Calculated properties

With DFT (r2SCAN), we obtain for rhombohedral Zn4HfN4 (R-3m) a computed band gap Eg of 0.00 eV. Calculations on trigonal Ca3Ti2VN6 (P-3m1) with DFT (r2SCAN) yield a computed band gap Eg of 0.00 eV. Calculations on monoclinic Cs5Ge2TeS6 (C2/m) with hybrid DFT (HSE06) yield a computed band gap Eg of 1.90 eV. Calculations on orthorhombic Rb2Au3In (Pmma) with hybrid DFT (HSE06) yield a computed band gap Eg of 0.00 eV. Calculations on AsF5 (R32) with r²SCAN+rVV10 yield a computed band gap Eg of 5.81 eV. Calculations on orthorhombic Sr2MnO3 (Immm) with DFT (r2SCAN) yield a computed band gap Eg of 0.00 eV. Calculations on wurtzite MgSe (P63mc) (no spin) with r²SCAN+rVV10 yield a computed band gap Eg of 3.33 eV. In experiments on MgSe (zinc blende, F-43m), the band gap is 4.05 eV (300 K). With DD-r²SCANH with spin-orbit coupling, we obtain for monoclinic LiGaBr4 (P21/c) a computed band gap Eg of 6.01 eV. With DFT (r2SCAN), we obtain for hexagonal Zr3O (P63/mmc) a computed band gap Eg of 0.00 eV. Calculations on Mg3HfO5 (Pc) with DFT (r2SCAN) yield a computed band gap Eg of 4.84 eV. With hybrid DFT (HSE06), we obtain for orthorhombic LuCuO3 (Pnma) a computed band gap Eg of 1.78 eV. Calculations on rhombohedral CaLaO2 (R-3m) with DFT (r2SCAN) yield a computed band gap Eg of 0.00 eV.